Computed values

Formula & Space group & System & Theory & Volume [A^3/atom] \\
\hline
orthorhombic NbLi$_3$Se$_2$Te$_2$ & Cmm2 & - & HSE06 & 34 \\
monoclinic Pt$_2$TiSe$_5$Te & Cm & under 3 GPa & rVV10 & 23 \\
cubic Tl$_2$SCl$_6$ & Fm$\bar{3}$m & - & r2SCAN & 26 \\
Rb4Pd2As3P & Pm & - & MACE-MPA-0 (machine-learned potential) & 31 \\